La substituting for Sc (12-fold site) in Sc3AsTe (P21/m) (1 in 18) was studied in OFR2 (remark: doubtful: it includes the strain energy of another functional's geometry), where its energy of substitution equals -0.3 eV.

Zn replacing Ag (next to 6 Ag and 6 Pt) in Ag3Pt2 (R-3m) (1/21 substitution) was studied in GGA-PBEsol, where its energy of substitution equals -0.8 eV.

Si replacing In (site 1 of 2) in In2BaO4 (P21/m) (1/8 substitution) was studied in PET-OMat-S (machine-learned potential), where its energy of substitution equals -0.7 eV.

Te replacing Br (site 2 of 5) in Hf2CsBr9 (P2/c) (1/36 substitution) was studied in r²SCAN, where its energy of substitution equals 2.7 eV.

Within GGA-PBEsol, vanadium replacing Ga in zinc blende GaN (F-43m) (1/16 substitution) is found to have an energy of substitution of 0.7 eV.

Within r²SCAN, Ir replacing Ru (next to 4 Al, 6 Ru and 4 Ta) in Al4Ru5Ta (P4/mmm) (1/20 substitution) is found to have an energy of substitution of -0.4 eV.

Within r²SCAN, Zr substituting for Ti in B11 TiAg (P4/nmm) (1 in 16) is found to have an energy of substitution of 0.1 eV.

Au substituting for Zn in Zr3RuZn2 (P-3m1) (1 in 12) was studied in SOGGA11 (remark: doubtful: it includes the strain energy of another functional's geometry), where its energy of substitution equals -0.7 eV.

Within r²SCAN+rVV10, Li substituting for Hg (site 2 of 2) in Hg2SnSiAs4 (I-4) (1 in 8) is found to have an energy of substitution of -0.8 eV.

Co replacing Ni in Al3Cu2NiIr2 (Cmm2) (1/4 substitution) was studied in GGA-PBEsol, where its energy of substitution equals 0.4 eV.

Ti replacing Bi in GeBi2Te4 (R-3m) (1/8 substitution) was studied in SevenNet-l3i5 (machine-learned potential) (remark: doubtful: it includes the strain energy of another functional's geometry), where its energy of substitution equals -0.8 eV.

Within revTPSS, As replacing Ta in ferroelectric TaLiO3 (R3c) (1/8 substitution) (remark: doubtful: it includes the strain energy of another functional's geometry) is found to have an energy of substitution of 6.2 eV.